Computed values

VMoO₂ (R3̄m, #166); r²SCAN; bulk modulus 247 GPa